Within r²SCAN+rVV10, C$_{6}$H$_{8}$FeN$_{8}$O$_{2}$S$_{2}$ (C2/c) is found to have an elastic constant (C11) of 50.8 GPa, an elastic constant (C12) of 25.4 GPa, an elastic constant (C13) of 14.8 GPa, an elastic constant (C22) of 26.5 GPa, an elastic constant (C23) of 16.3 GPa and an elastic constant (C33) of 29.3 GPa. Within r2SCAN meta-GGA, DyCoC2 (Amm2) is found to have an elastic constant (C44) of 150 GPa, an elastic constant (C55) of 89.4 GPa and an elastic constant (C66) of 89.5 GPa. lanthanum oxyorthosilicate (C2/c) was studied in r2SCAN meta-GGA, where its elastic constant (C44) equals 55.1 GPa, its elastic constant (C55) equals 30.3 GPa, its elastic constant (C66) equals 14.0 GPa, its elastic constant (C15) equals -2.1 GPa, its elastic constant (C25) equals -3.8 GPa and its elastic constant (C35) equals -1.0 GPa. VW2Ir3 (Pmmm) was studied in r2SCAN meta-GGA, where its elastic constant (C11) equals 682 GPa, its elastic constant (C12) equals 226 GPa, its elastic constant (C13) equals 105 GPa, its elastic constant (C22) equals 578 GPa, its elastic constant (C23) equals 227 GPa and its elastic constant (C33) equals 677 GPa. Ba$_{4}$Ti$_{11}$O$_{26}$ (P1) was studied in r2SCAN meta-GGA, where its elastic constant (C11) equals 261 GPa, its elastic constant (C12) equals 98.5 GPa, its elastic constant (C13) equals 80.5 GPa, its elastic constant (C22) equals 153 GPa, its elastic constant (C23) equals 66.9 GPa and its elastic constant (C33) equals 203 GPa. Within r2SCAN meta-GGA, LaCoC2 (Amm2) is found to have an elastic constant (C11) of 218 GPa, an elastic constant (C12) of 83.4 GPa, an elastic constant (C13) of 105 GPa, an elastic constant (C22) of 305 GPa, an elastic constant (C23) of 130 GPa and an elastic constant (C33) of 256 GPa. HfMn$_{2}$ (P6$_{3}$/mmc) was studied in r2SCAN meta-GGA, where its elastic constant (C11) equals 200 GPa, its elastic constant (C12) equals 22.6 GPa, its elastic constant (C13) equals 30.2 GPa, its elastic constant (C33) equals 200 GPa and its elastic constant (C44) equals 80.9 GPa. SrAg2AlS4 (I222) was studied in r2SCAN meta-GGA, where its elastic constant (C11) equals 119 GPa, its elastic constant (C12) equals 53.9 GPa, its elastic constant (C13) equals 39.5 GPa, its elastic constant (C22) equals 98.1 GPa, its elastic constant (C23) equals 34.2 GPa and its elastic constant (C33) equals 69.4 GPa. Y$_{3}$Zn$_{2}$Ge$_{4}$ (C2/m) was studied in r2SCAN meta-GGA, where its elastic constant (C11) equals 115 GPa, its elastic constant (C12) equals 67.9 GPa, its elastic constant (C13) equals 40.8 GPa, its elastic constant (C22) equals 163 GPa, its elastic constant (C23) equals 48.5 GPa and its elastic constant (C33) equals 160 GPa. ScCl3 (R-3) was studied in r²SCAN+rVV10, where its elastic constant (C15) equals 1.0 GPa. Within r2SCAN meta-GGA, NaZn(CO3)(OH) (Pc) is found to have an elastic constant (C11) of 96.9 GPa, an elastic constant (C12) of 40.1 GPa, an elastic constant (C13) of 32.0 GPa, an elastic constant (C22) of 86.1 GPa, an elastic constant (C23) of 45.4 GPa and an elastic constant (C33) of 103 GPa. (H$_{3}$O)AsF$_{6}$ (P$\bar{1}$) was studied in r²SCAN+rVV10, where its elastic constant (C11) equals 46.1 GPa, its elastic constant (C12) equals 16.9 GPa, its elastic constant (C13) equals 8.5 GPa, its elastic constant (C22) equals 34.6 GPa, its elastic constant (C23) equals 8.1 GPa and its elastic constant (C33) equals 45.7 GPa. Within r2SCAN meta-GGA, Ag$_{2}$Au$_{3}$Ga$_{2}$ (C2/m) is found to have an elastic constant (C44) of 29.2 GPa, an elastic constant (C55) of 32.1 GPa, an elastic constant (C66) of 11.8 GPa, an elastic constant (C15) of 1.3 GPa, an elastic constant (C25) of 3.6 GPa and an elastic constant (C35) of 6.2 GPa. Within r2SCAN meta-GGA, Zr$_{3}$Ge$_{2}$ (P4/mbm) is found to have an elastic constant (C11) of 260 GPa, an elastic constant (C12) of 62.0 GPa, an elastic constant (C13) of 84.0 GPa, an elastic constant (C33) of 198 GPa, an elastic constant (C44) of 98.1 GPa and an elastic constant (C66) of 75.3 GPa. Within r²SCAN+U, MnTiTeO$_{6}$ (P$\bar{3}$1c) is found to have an elastic constant (C11) of 281 GPa, an elastic constant (C12) of 140 GPa, an elastic constant (C13) of 67.6 GPa, an elastic constant (C33) of 148 GPa, an elastic constant (C44) of 43.1 GPa and an elastic constant (C15) of -0.5 GPa. Within r2SCAN meta-GGA, Ni$_{3}$Ge$_{2}$ (Pmma) is found to have an elastic constant (C44) of 93.1 GPa, an elastic constant (C55) of 62.7 GPa and an elastic constant (C66) of 89.0 GPa. Within r2SCAN meta-GGA, Ca$_{2}$Rh$_{2}$Ga$_{3}$Sn (Cm) is found to have an elastic constant (C44) of 60.6 GPa, an elastic constant (C55) of 35.9 GPa, an elastic constant (C66) of 26.1 GPa, an elastic constant (C15) of 1.6 GPa, an elastic constant (C25) of 0.8 GPa and an elastic constant (C35) of -3.4 GPa. La$_{5}$Pt (Cm) was studied in r2SCAN meta-GGA (remark: elastically unstable), where its elastic constant (C11) equals 45.2 GPa, its elastic constant (C12) equals 13.4 GPa, its elastic constant (C13) equals 14.2 GPa, its elastic constant (C22) equals 64.3 GPa, its elastic constant (C23) equals 11.3 GPa and its elastic constant (C33) equals 32.3 GPa. LaFeZr$_{2}$N$_{4}$ (Cmcm) was studied in r2SCAN meta-GGA, where its elastic constant (C44) equals 93.7 GPa, its elastic constant (C55) equals 95.9 GPa and its elastic constant (C66) equals 116 GPa. Within r²SCAN+rVV10, SiAsS (P$\bar{1}$) is found to have an elastic constant (C45) of 0.1 GPa, an elastic constant (C46) of 0.7 GPa and an elastic constant (C56) of -1.9 GPa. NbBrCl$_{3}$ (C2/m) was studied in r²SCAN+rVV10, where its elastic constant (C44) equals 8.5 GPa, its elastic constant (C55) equals 3.4 GPa, its elastic constant (C66) equals 6.7 GPa, its elastic constant (C15) equals -3.3 GPa, its elastic constant (C25) equals 0.8 GPa and its elastic constant (C35) equals 1.0 GPa. Within r²SCAN+U, MgCoF$_{5}$ (C2/c) is found to have an elastic constant (C46) of 29.4 GPa. Within r2SCAN meta-GGA, La$_{2}$Zn$_{2}$Si (C2/m) is found to have an elastic constant (C44) of 42.7 GPa, an elastic constant (C55) of 25.0 GPa, an elastic constant (C66) of 34.5 GPa, an elastic constant (C15) of -10.1 GPa, an elastic constant (C25) of -9.9 GPa and an elastic constant (C35) of -17.1 GPa. Within r2SCAN meta-GGA, Y$_{2}$Ni$_{2}$Cu (C2/c) is found to have an elastic constant (C11) of 113 GPa, an elastic constant (C12) of 74.4 GPa, an elastic constant (C13) of 83.7 GPa, an elastic constant (C22) of 131 GPa, an elastic constant (C23) of 81.4 GPa and an elastic constant (C33) of 123 GPa. LaBi$_{3}$S$_{6}$ (P2$_{1}$/m) was studied in r²SCAN+rVV10, where its elastic constant (C44) equals 14.0 GPa, its elastic constant (C55) equals 13.5 GPa, its elastic constant (C66) equals 28.8 GPa, its elastic constant (C15) equals 1.1 GPa, its elastic constant (C25) equals 3.3 GPa and its elastic constant (C35) equals -2.9 GPa. Within r2SCAN meta-GGA, HgZn3O4 (Pmn21) is found to have an elastic constant (C11) of 173 GPa, an elastic constant (C12) of 117 GPa, an elastic constant (C13) of 107 GPa, an elastic constant (C22) of 172 GPa, an elastic constant (C23) of 107 GPa and an elastic constant (C33) of 196 GPa. Within r²SCAN+rVV10, PtGe$_{2}$Te$_{2}$Se$_{2}$ (C2/m) is found to have an elastic constant (C11) of 126 GPa, an elastic constant (C12) of 29.4 GPa, an elastic constant (C13) of 17.5 GPa, an elastic constant (C22) of 111 GPa, an elastic constant (C23) of 23.7 GPa and an elastic constant (C33) of 28.7 GPa. Within r2SCAN meta-GGA, Sr2MgPd4Ga3 (P-4m2) is found to have an elastic constant (C11) of 110 GPa, an elastic constant (C12) of 51.5 GPa, an elastic constant (C13) of 74.7 GPa, an elastic constant (C33) of 98.7 GPa, an elastic constant (C44) of 29.3 GPa and an elastic constant (C66) of 13.1 GPa. orthorhombic lithium magnesium nitride was studied in r2SCAN meta-GGA, where its elastic constant (C44) equals 69.8 GPa, its elastic constant (C55) equals 76.9 GPa and its elastic constant (C66) equals 125 GPa. LaHfCo$_{6}$B$_{4}$ (Pmmm) was studied in r2SCAN meta-GGA, where its elastic constant (C11) equals 331 GPa, its elastic constant (C12) equals 155 GPa, its elastic constant (C13) equals 154 GPa, its elastic constant (C22) equals 398 GPa, its elastic constant (C23) equals 99.7 GPa and its elastic constant (C33) equals 406 GPa. SrMgAl$_{2}$Sn (Imm2) was studied in r2SCAN meta-GGA, where its elastic constant (C11) equals 88.2 GPa, its elastic constant (C12) equals 28.4 GPa, its elastic constant (C13) equals 30.9 GPa, its elastic constant (C22) equals 77.2 GPa, its elastic constant (C23) equals 30.3 GPa and its elastic constant (C33) equals 95.7 GPa. Within r2SCAN meta-GGA, TiRhSi$_{2}$ (Pnma) is found to have an elastic constant (C44) of 95.0 GPa, an elastic constant (C55) of 103 GPa and an elastic constant (C66) of 108 GPa.